{"compound": "rhombohedral CsMg2Cd2P3", "space_group": "R-3m, no. 166", "method": "PBEsol", "lowest optical phonon at the zone centre (negative if imaginary) [cm⁻¹]": 49.91}
{"compound": "rhombohedral Ti2GaN", "space_group": "R-3m, no. 166", "method": "HSE06", "lowest optical phonon at the zone centre (negative if imaginary) [cm⁻¹]": 132.9}
{"compound": "ScZrMn4", "space_group": "F-43m", "method": "r2SCAN", "remark": "doubtful: the cells may be in different spin or electronic states, so their differences needn't come from the stated change", "lowest optical phonon at the zone centre (negative if imaginary) [cm⁻¹]": -60.80}
{"compound": "monoclinic Zn5NiO6", "space_group": "C2/m, no. 12", "system": "sheared by +1.5% between the [100] and [010] axes", "method": "rigid-ion Morse (force field)", "lowest optical phonon at the zone centre (negative if imaginary) [cm⁻¹]": 154.0}
{"compound": "monoclinic BiSbTe3", "space_group": "P2/m, no. 10", "method": "optB88-vdW", "lowest optical phonon at the zone centre (negative if imaginary) [cm⁻¹]": 28.95}
{"compound": "MgTlO6I", "space_group": "P312", "system": "at 4 GPa", "method": "MACE-MPA-0 (machine-learned potential)", "lowest optical phonon at the zone centre (negative if imaginary) [cm⁻¹]": 97.90}
{"compound": "hexagonal BaPt3Si2", "space_group": "P6/mmm, no. 191", "method": "PET-OMat-S (machine-learned potential)", "lowest optical phonon at the zone centre (negative if imaginary) [cm⁻¹]": -32.91}
{"compound": "orthorhombic BaCu2HfS4", "space_group": "I222, no. 23", "method": "PBEsol", "lowest optical phonon at the zone centre (negative if imaginary) [cm⁻¹]": -29.28, "mean electronic relative permittivity": 7.238, "long-wavelength refractive index (mean over directions)": 2.690}